We ran HSE06 on r²SCAN+rVV10 geometries on a 5-layer stack of BN in Ab Bc Cb Ba Ac stacking (anion positions in capital letters, lowest atomic plane first) (remark: not checked against measurements) and found that its energy of the valence band top at K measured from the vacuum level above is -6.277 eV, its layer-projected weight of the valence band maximum (VBM) on layer 1 from the bottom is 100 %, its layer-projected weight of the valence band maximum (VBM) on layer 2 from the bottom is 0.00 %, its layer-projected weight of the valence band maximum (VBM) on layer 3 from the bottom is 0.00 %, its layer-projected weight of the valence band maximum (VBM) on layer 4 from the bottom is 0.00 % and its layer-projected weight of the valence band maximum (VBM) on layer 5 from the bottom is 0.00 %.
We ran transition-state theory on rev-vdW-DF2//r²SCAN+rVV10 on the reaction aniline → NHPh* + H* (by N-H scission, on the surface's metal atoms) on Mo(110), with half a layer of O in threefold hollows (2×1) (1.12 nm² cell, gas at 10 Pa) (remark: this method missed its lab check on sticking probabilities; assumes that the H is carried off) and found that its log10 of the site-normalized net reaction rate in s⁻¹ at 150 °C, with competing channels neglected is 1.1, its log10 of the site-normalized net reaction rate in s⁻¹ at 250 °C, with competing channels neglected is 0.8, its log10 of the site-normalized net reaction rate in s⁻¹ at 350 °C, with competing channels neglected is 0.5 and its log10 of the site-normalized net reaction rate in s⁻¹ at 450 °C, with competing channels neglected is 0.3.
We ran r²SCAN+rVV10 on the perovskite modification of KTaO$_{3}$ ((001)-oriented film under -3% biaxial strain, space group P4mm) (remark: not checked against measurements; functionals give different space groups) and found that its effective coordination number (ECN) of tantalum is 5.5, its maximum displacement of tantalum atoms from their ideal sites is 0.19 Å and its maximum displacement of oxygen atoms from their ideal sites is 0.01 Å.
When a two-atom system of uncharged Al and I in free space (CM-frame energies, classical scattering off the repulsive wall of the lowest electronic state found) is calculated with scalar-relativistic Hartree-Fock (remark: not checked against measurements), the σ$_{m}$ at 100 eV is 4.27 Å², the σ$_{m}$ at 300 eV is 2.45 Å², the σ$_{m}$ at 1000 eV is 1.24 Å² and the σ$_{m}$ at 3000 eV is 0.580 Å².
When the reaction HCl(g) → HCl(surface, split or whole) on initially bare α-quartz SiO2(0001), closed by siloxane bridges, after adsorbing 0.7 HCl per nm² (1.44 nm² cell) is calculated with r²SCAN+rVV10 (remark: not checked against measurements; a rebuilt layer, which a real surface needn't reach), the avg. reaction energy, zero to current coverage is -0.85 eV.
When a Ga atom (bonded to 5 O at 1.90 to 2.04 Å) in amorphous indium gallium zinc oxide with an atomic ratio of In:Ga:Zn = 1:1:2 (quenched, defect-free, sample ID 4) is calculated with LAK on r²SCAN geometries (remark: such values missed their lab check; a learned potential made the glass), the C_Q (e²qQ/h) of ⁷¹Ga is -11.4 MHz.
When wurtzite Al0.75Sc0.25N with O on 6.25% of the anion sites and compensating vacancies on 2.08% of the cation sites ((0001) film at -2% biaxial strain, one quasi-random Al35Sc12N45O3 cell, single domain) is calculated with LDA (remark: not checked against measurements), the stress-form piezoelectric constant (e33) is 1.72 C/m², the stress-form piezoelectric constant (e31) is -0.79 C/m², the stress-form piezoelectric constant (e15) is -0.43 C/m² and the piezoelectric stress constant e$_{31}$,f of a clamped thin film is -1.58 C/m².
We ran r²SCAN+rVV10//rev-vdW-DF2 on the decomposition of the CoH adsorbate to Co and H adatoms on silicon-terminated CoSi$_{2}$(111) (remark: this method puts whole depositions too far uphill) and found that its surface reaction energy ΔE, each adsorbate in its own cell is -0.40 eV.